Calculated properties

Ag2Au5Sb in #65 by r²SCAN -> mean atoms-in-molecules (AIM) charge on Ag 0.24 e, mean atoms-in-molecules (AIM) charge on Au -0.20 e, mean atoms-in-molecules (AIM) charge on Sb 0.52 e
MnRhTe4 in #10 by r2SCAN+rVV10 -> mean atoms-in-molecules (AIM) charge on Mn 0.82 e, mean atoms-in-molecules (AIM) charge on Rh -0.18 e, mean atoms-in-molecules (AIM) charge on Te -0.16 e